Simulation summary

* Y4Ni3Ge8 [Pmm2]: DFT (r2SCAN) plasma frequency 4.03 eV, rms Fermi velocity 5.63 ×10⁵ m/s, resistivity times mean free path 18.4 ×10⁻¹⁶ Ω m², lowest plasma frequency 2.14 eV, highest plasma frequency 4.88 eV, resistivity times mean free path along best axis 12.6 ×10⁻¹⁶ Ω m²
* Tl3AcNp2Te6 [C2/m]: hybrid DFT (HSE06) calculated least direct gap 1.94 eV
* Ti(PO4)F [C2/c]: DFT (r2SCAN) field gradient Vzz (Ti) 7.50 ×10²¹ V/m², field gradient's asymmetry (Ti) 0.17, quadrupole coupling size (Ti) 44.8 MHz, highest NQR line (Ti) 9.57 MHz, field gradient Vzz (P) -1.16 ×10²¹ V/m², field gradient's asymmetry (P) 0.94
* Ba4Zn3Ga5 [P-6m2]: DFT (r2SCAN) log moment slope with log volume -0.04, hydrostatic bulk modulus 38.4 GPa